{"compound": "CsK3Pb4O6", "space_group": "R3", "method": "r2SCAN+rVV10", "formation energy [eV/atom]": -1.4}
{"compound": "CrGa4", "space_group": "Im-3m", "method": "HSE06 hybrid DFT", "formation energy [eV/atom]": 0.0}